compound	theory	remark	thermodynamic threshold energy at 0 K [eV]
fragmentation of an isolated LaCl3(PH3) molecule into LaCl3⁻ and PH3 upon electron attachment	B2GP-PLYP-D3(BJ)//ωB97X-D3(BJ)	not checked against measurements	-0.66